Computed values

| Formula | Space group | Case | Functional | Remark | Result |
|---|---|---|---|---|---|
| NH₂CH₂CH₂NH* → NH₂CH₂CH₂N* + H* on Al/Ni-terminated NiAl(110) | - | - | harmonic transition-state theory on r²SCAN+rVV10//rev-vdW-DF2 | the same calculation in rev-vdW-DF2 missed its lab check on barriers | log10(k_f/s⁻¹) at 200 °C 4.0; log10(k_f/s⁻¹) at 300 °C 5.7; log10(k_f/s⁻¹) at 400 °C 6.8; log10 of the backward rate constant in site⁻¹ s⁻¹ at 300 °C and unit coverages 1.5 |
| pristine Ru(0001) | - | reaction HfCp(NMe2)3 → C11H22HfN3* + H* (by C-H scission; HfCp(NMe2)3 = (cyclopentadienyl)tris(dimethylamido)hafnium) at a full inhibitor layer of C6H6 (bound by C6H6 → C6H6*; 2.5 per nm²), surface cell area 1.57 nm², p = 10 Pa | transition-state theory on rev-vdW-DF2//r²SCAN+rVV10 | not checked against measurements; includes a rearrangement of the surface; the inhibitors move aside, over an unknown barrier; with estimated vibrations | common logarithm of the rate coefficient for the reverse process (per second) at 250 °C 6.3 |
| amorphous SiO₂ with a surface OH density of 4.1 nm⁻² | - | band of the bend of CH bonded to two C and Hf (mixed with the C-C stretch of CH bonded to two C and Hf; the 3rd highest in wavenumber of 6 such; 2 modes per cell) at the reacting site after the step O-H* + O-Hf(C5H5)(NMe2)2* → (O)2Hf(C5H5)(NMe2)* + HNMe2 (earlier: HfCp(NMe2)3 binds at O-H and loses NMe2 as HNMe2), A_cell = 1.5 nm² | rev-vdW-DF2 | such values missed their lab check in r2SCAN+rVV10; one small patch, and a learned potential made the glass; the product may have lower forms | intensity-weighted band center in the harmonic approximation 1058 cm-1 |
| gas-phase reaction SnMe3(OtBu) → SnMe2(OtBu) + Me | - | - | PBE0-D3(BJ) | - | reactant Sn-C distance to the leaving group 2.145 Å; total Wiberg-Mayer bond order to the leaving ligand 0.85; relaxed force constant of the breaking bond 211 N/m; Σq_Bader over the atoms of the leaving ligand, reactant state -0.38 e; vertical electronic dissociation energy (unrelaxed fragments) 325 kJ mol⁻¹ |
| a-Al₂O₃ (7.2 OH/nm²) | - | reaction OH* + iPrOH → OiPr* + H2O (iPrOH = isopropanol), slab cell with a surface area of 1.11 nm² | r²SCAN+rVV10 | one patch of a glass that a learned potential made; the slab has a lower form | Al-O distance of the bond formed in the reaction, in the product geometry 1.72 Å |
| monoclinic HfO₂ | - | complex of a titanium-on-hafnium substitution and an oxygen vacancy, charge -1, spin 1/2, on the O site with 3 Hf at a mean 2.08 Å, about C1 symmetry, nucleus: Hf with 7 O at 2.05 to 2.24 Å, 3.55 Å from the atom with the most spin | DD-PBE0 on HSE06 geometries | hardly checked against measurements for such a metal; the isotropic part lacks core polarization | isotropic hyperfine coupling constant of ¹⁷⁷Hf 7.14 MHz; b(¹⁷⁷Hf) in A∥ = a + 2b -0.26 MHz |
| Ag | Fm3̄m, no. 225 | free-standing 3.08 nm thick (111) film, conduction along [101̄] at 300 K, 13 atomic planes thick | PBEsol + non-self-consistent spin-orbit coupling on rescaled r²SCAN geometries | not checked against measurements | ballistic Landauer conductance per unit width at μ − E_F = -0.2 eV 35.0 G₀/nm; ballistic Landauer conductance per unit width at μ − E_F = -0.1 eV 35.5 G₀/nm; ballistic Landauer conductance per unit width at μ − E_F = +0.1 eV 36.2 G₀/nm; ballistic Landauer conductance per unit width at μ − E_F = +0.2 eV 36.4 G₀/nm |
| HfAl | Cmcm, no. 63 | Hf excess of 0.2 at.% | r²SCAN + transition-state theory with r²SCAN vibrations | this method missed its lab check on diffusion in compounds; a lower path may exist | Arrhenius activation energy of the a-axis net-transport diffusion coefficient (not the tracer one) of Hf at 300 °C 2.79 eV; log10 of the mass-transport (non-tracer) diffusion coefficient of Hf along the a axis in cm²/s at 100 °C -42.3; log10 of the mass-transport (non-tracer) diffusion coefficient of Hf along the a axis in cm²/s at 300 °C -29.2; log10 of the mass-transport (non-tracer) diffusion coefficient of Hf along the a axis in cm²/s at 400 °C -25.5; Arrhenius prefactor of the a-axis net-transport (non-tracer) diffusivity of Hf 2e-05 cm²/s; activation volume ΔV* of the net-transport diffusion coefficient of Hf along a (not the tracer coefficient) 0.63 atomic volumes |
| orthorhombic (Pca2_1) Hf₀.₅Zr₀.₅O₂(001) ferroelectric capacitor with Mo(110) electrodes at zero bias | - | 8 cation layers thick, ordered alloy under -1% biaxial strain, bcc Mo strained to match the film, abrupt interfaces, single domain, polarization relative to cubic fluorite | PBEsol on r²SCAN+rVV10 geometries | the same calculation in HSE06 missed its lab check | electron Schottky barrier height with polarization pointing away from the interface 1.65 eV; Schottky barrier for electrons Φ_Bn (P toward the contact) 1.65 eV; hole Schottky barrier height with polarization pointing away from the interface 2.40 eV; Φ_p (P pointing toward the interface) 2.41 eV |
| amorphous InGaZnO₄ quenched at 270 K/ps | - | 11 non-hydroxyl O atoms (those within 4 Å of the defect) at interstitial H (charge +1; as a hydroxyl; nearest metals Zn at 2.5 Å, In at 2.8 Å, In at 2.8 Å, Ga at 3.0 Å and In at 3.1 Å) | DFT-r2SCAN | not checked against measurements; a learned potential made the glass; without the cell's charged background, about 0.2 eV higher per unit of positive charge | average initial-state O 1s core-level binding energy shift relative to the same atoms in the defect-free structure 0.19 eV |
| K interstitial in a-Ta₄N₅ | - | initially placed in the largest voids and relaxed, averaged over sites | DFT-r2SCAN | a learned potential made the glass | Bader charge of K at the saddle point of the lowest-barrier hop 0.67 e; V_Bader(K) at the lowest-barrier saddle point 14.2 Å^3; local moment on the K atom at the top of the lowest migration barrier 0.0 μB; nearest-neighbor distance of K at the saddle point of the lowest-barrier hop 2.30 Å |
| isolated system of one neutral lithium atom and one neutral indium atom | - | lowest electronic state found, unrestricted calculation | scalar-relativistic r²SCAN | - | difference between the numbers of majority- and minority-spin electrons at 0.35 Å 2; difference between the numbers of majority- and minority-spin electrons at 0.4 Å 2; difference between the numbers of majority- and minority-spin electrons at 0.45 Å 2; difference between the numbers of majority- and minority-spin electrons at 0.5 Å 2; difference between the numbers of majority- and minority-spin electrons at 0.6 Å 2; difference between the numbers of majority- and minority-spin electrons at 0.7 Å 2 |
| the reaction SiCl* + H* → HCl* + Si* on Si-terminated NiSi2(111) | - | - | r²SCAN+rVV10//rev-vdW-DF2 | the same calculation in rev-vdW-DF2 missed its lab check | activation energy relative to the separately adsorbed reactants 1.51 eV |
| IrSi | Pnma, no. 62 | silicon vacancy | DFT-r2SCAN | this method missed its lab check on diffusion in compounds; the perfect crystal would probably distort at 0 K; the crystal distorts easily, so it may depend on the cell; may not be converged with the cell's size | total diffusion barrier along the b axis including defect formation, at stoichiometry and 300 °C 3.11 eV |
| Sr in place of Hf paired with a vacancy of O at the 180° domain wall on (010) in polar orthorhombic (Pca21) Hf0.5Zr0.5O2 | - | with the tetragonal pattern kept and the polar layers in register, cations ordered in planes that alternate along c, charge 0, defect at (0, 0, 0) and (0.25, -0.25, 0.25) of the non-polar parent's cell, 3-fold O site, one defect per 53 Å² of wall | LDA on r²SCAN+rVV10 geometries | not checked against measurements; the defect partly reverses its neighbours; the defect changes its form as the wall passes | abs(E_domain 1 − E_domain 2) of the defect 1.037 eV |
| the reaction Mo(NH2)(HI)I* → Mo(NH2)I* + HI* on Mo/N-terminated β-Mo2N(001) | - | - | RPBE//rev-vdW-DF2 | this method puts whole depositions too far uphill; the program warned about an electronic state | reaction energy E_rxn, non-interacting separate adsorbates 0.06 eV |
| gas-phase reaction W(NEtMe)6 → WH(NEtMe)5 + MeN=CHMe | - | - | ωB97M-V//PBE0-D3(BJ) | not checked against measurements | ΔH‡ (298 K), one step 258.4 kJ mol⁻¹; Gibbs activation energy of the one-step reaction at 298 K and 1 bar 262 kJ mol⁻¹; Gibbs activation energy of the one-step reaction at 500 K and 1 bar 263 kJ mol⁻¹; Gibbs activation energy of the one-step reaction at 700 K and 1 bar 265 kJ mol⁻¹ |
| α-quartz GeO2 | P3121 | Ti on Ge's site | DFT-r2SCAN | - | no. of unpaired e⁻ (charge +3) 1; no. of unpaired e⁻ (charge +2) 0.0; no. of unpaired e⁻ (charge +1) 1; no. of unpaired e⁻ (charge 0) 0.0 |
| Si(100) 2×1 with both atoms of every dimer bearing one H, and Br in place of 1.7 H per nm² | - | removal of one surface atom as SiBr2(g), A = 1.18 nm² per surface cell | HSE06//r²SCAN+rVV10 | not checked against measurements; an upper bound | removal energy at the easiest site found, with any ligands taken from the surface 5.76 eV |
| the reaction Al(CH3)F2* → Al(CH3)F* + F* on Mo(111) | - | - | harmonic transition-state theory on r²SCAN+rVV10//rev-vdW-DF2 | the same calculation in rev-vdW-DF2 missed its lab check on barriers | log10(k_f/s⁻¹) at 200 °C 3.0; log10(k_f/s⁻¹) at 300 °C 4.8; log10(k_f/s⁻¹) at 400 °C 6.0; log10 of the backward rate constant in site⁻¹ s⁻¹ at 300 °C and unit coverages 10.3; log10 of the reactive sticking coefficient at 300 °C 0.0 |
| amorphous In-Ga-Zn oxide (In:Ga:Zn = 3:2:1) | - | In atom (with a share of the trapped electrons; neighbours O at 2.13, 2.16, 2.16, 2.29 and 2.30 Å; nearest metal Zn at 2.89 Å; 2.92 Å from the defect) at an O vacancy holding one H (charge -1; as H on metal; the missing O was bonded to 2 In and 2 Ga; nearest metals In at 2.0 Å, In at 2.3 Å, Ga at 2.3 Å, Ga at 2.3 Å and In at 2.9 Å) | LAK ΔSCF on r²SCAN geometries | not checked against measurements; a learned potential made the glass; it may ionize in a larger cell; metals trap two of the electrons, and in HSE06 such forms are almost never as stable as charge +1; without the cell's charged background, about 0.2 eV higher per unit of positive charge | In 3d core-level binding energy shift relative to the In average in the defect-free film -0.79 eV |
| the aqueous cleavage of the Si-O bond of SiF-O at a corner of the cube Si8O12, whose other corners bear H (a cluster model of SiO2) by water | - | 3 further explicit waters, in pure water, an alternative to the lowest path found, associative path | ωB97M-V/SMD//B3LYP-D4 | this method missed its lab check | Gibbs free energy of activation ΔG‡ at 25 °C for the greatest climb from the reactants or any previously reached minimum 65.0 kJ mol⁻¹ |
| Mo₃Al | Pm3̄n, no. 223 | migration of the chlorine interstitial, at the highest-energy saddle point for 3D diffusion, Cl coordinated by 1 Al and 3 Mo | DFT-r2SCAN | rough, from a coarse k-mesh | relaxation volume 21.4 Å^3 |
| isolated system of one neutral beryllium atom and one neutral iodine atom | - | head-on impact, CM-frame energies, lowest electronic state obtained | scalar-relativistic ωB97M-V | not checked against measurements | apsis of the collision at 1000 eV 0.3783 Å; apsis of the collision at 3000 eV 0.2352 Å |